## rhombohedral LaAlO<sub>3</sub> (R-3c), magnesium-vacancy pair (Mg<sub>Al</sub>–V<sub>O</sub>)
HSE06 results
remark: a level of Mg_Al–v_O may be missing
(2+/1+) level relative to the valence band maximum: 0.13 eV
(2+/1+) level's depth below the conduction band minimum: 5.33 eV
(1+/0) level relative to the valence band maximum: 3.65 eV
(1+/0) level's depth below the conduction band minimum: 1.82 eV
(0/1-) level relative to the valence band maximum: 4.14 eV
(0/1-) level's depth below the conduction band minimum: 1.33 eV